| crystal | symmetry | system | theory | remark | ²⁹Si HFC A_xx (principal value of smallest magnitude) [MHz] | ²⁹Si hyperfine parameter A_2 (principal values ordered by magnitude) [MHz] | ²⁹Si A-tensor eigenvalue of greatest magnitude [MHz] |
|---|---|---|---|---|---|---|---|
| 4H-SiC | P63mc | Al on Si's site next to vanadium (V, which isn't a vacancy) on Si's site, 4H polytype, charge -1, spin 1/2, on the hexagonal site of Si and the quasi-cubic site of Si, about Cs symmetry, nucleus: Si with 4 C at 1.86 to 1.89 Å, 3.1 Å from the atom with the most spin, mean of 4 alike | HSE06 hybrid DFT | the isotropic part lacks core polarization | -24.4 | -24.8 | -29.3 |